the gas-phase Zr(CH$_{3}$)$_{2}$F$_{2}$ + Al(CH$_{3}$)$_{3}$ ligand-exchange product complex before dissociation into Zr(CH$_{3}$)$_{3}$F and Al(CH$_{3}$)$_{2}$F (S = 0) was studied in ωB97X-D3(BJ), where its Zr–F distance (bond broken in the reaction) equals 2.17 Å, its Mayer bond order of the reaction's scissile Zr–F bond equals 0.36, its Al–C distance (bond broken in the reaction) equals 4.48 Å, its Mayer bond order of the reaction's scissile Al–C bond equals 0.00, its distance between the Zr and C atoms that become bonded in the reaction equals 2.20 Å and its MBO(Zr–C) for the bond formed during the reaction equals 1.08.